DFT results

Compound; Space group; System; Theory; Remark; Result
PdSiS3; C2/m; -2.25% uniaxial strain along [010], other dimensions held; LDA; -; "strain energy 4.854 meV atom⁻¹; uniaxial tensile stress (negative in compression) -3.648 GPa"
InSnF5; Immm; biaxially strained by -1.5% in the (001) plane; SevenNet-0 (machine-learned potential); -; "strain energy 3.768 meV atom⁻¹; average in-plane normal stress (+ tensile, − compressive) -1.993 GPa"
ordered In0.5Al0.5N; P3m1; ε_[0001] = -1.5%, uniaxial; PET-OMat-S (machine-learned potential); -; "strain energy 2.357 meV atom⁻¹; uniaxial tensile stress (negative in compression) -3.680 GPa"
ordered GaTe0.25S0.75; P3m1; biaxially strained by -0.75% in the (0001) plane; PET-MAD-S 1.6+D3(BJ) (machine-learned potential); -; "strain energy 0.988 meV atom⁻¹; average in-plane normal stress (+ tensile, − compressive) -0.920 GPa"
silver thiophosphate; Pmn21; biaxially strained by +0.5% in the (100) plane; r2SCAN; -; "strain energy 0.244 meV atom⁻¹; average in-plane normal stress (+ tensile, − compressive) 0.362 GPa"
FrLi3S2; P-3m1; +1% biaxial strain in the (10-10) plane; r²SCAN+D4+SOC; -; "strain energy 0.249 meV atom⁻¹; average in-plane normal stress (+ tensile, − compressive) 0.119 GPa"
ScIn2N3; P-3m1; biaxially strained by -0.5% in the (0001) plane; SOGGA; -; "strain energy 0.890 meV atom⁻¹; average in-plane normal stress (+ tensile, − compressive) -2.162 GPa"
ordered Cd0.25Hg0.75S0.25Te0.75; Amm2; biaxially strained by +1.6% in the (001) plane; PBEsol; -; "strain energy 1.823 meV atom⁻¹; average in-plane normal stress (+ tensile, − compressive) 0.551 GPa"
Eu2FeH6; Fm-3m; -1% biaxial strain in the (001) plane; MACE-MPA-0 (machine-learned potential); -; "strain energy 0.908 meV atom⁻¹; average in-plane normal stress (+ tensile, − compressive) -1.377 GPa"
SnGeO4; I-4m2; -1.6% biaxial strain in the (001) plane; PBEsol; -; "strain energy 4.945 meV atom⁻¹; average in-plane normal stress (+ tensile, − compressive) -3.953 GPa"
MnPt5; Cmmm; biaxially strained by +2% in the (010) plane; HISS; doubtful; "strain energy 10.03 meV atom⁻¹; average in-plane normal stress (+ tensile, − compressive) 5.072 GPa"
rhombohedral aluminum carbide; -; sheared by +1.8% between the [0001] and [11-20] axes; rVV10; -; "strain energy 1.245 meV atom⁻¹; shear stress 1.886 GPa"
Ba2AuO2Cl; R-3m; biaxially strained by +1% in the (11-20) plane; MACE-MPA-0 (machine-learned potential); -; "strain energy 0.948 meV atom⁻¹; average in-plane normal stress (+ tensile, − compressive) 0.553 GPa"
Ba2Nb2O7; C2/m; ε_[010] = -3%, uniaxial; PBEsol; -; "strain energy 1.081 meV atom⁻¹; uniaxial tensile stress (negative in compression) -0.550 GPa"
anti-ReO3 copper nitride; -; under biaxial strain of +2.4% in the (110) plane, other dimensions fixed; MACE-MPA-0 (machine-learned potential); -; "strain energy 10.86 meV atom⁻¹; average in-plane normal stress (+ tensile, − compressive) 5.039 GPa"
Ba2HfSe4; I4/mmm; +1% biaxial strain in the (001) plane; PBEsol; -; "strain energy 1.920 meV atom⁻¹; average in-plane normal stress (+ tensile, − compressive) 1.133 GPa"